DFT results

When the neutral O self-interstitial in KSO4 (P-1) (24-atom cell, from the pure elements) is calculated with SevenNet-0 (machine-learned potential) (remark: doubtful: it relaxed to a cell whose proportions differ from the given one's by over 8%), the formation energy E_f is 0.9 eV.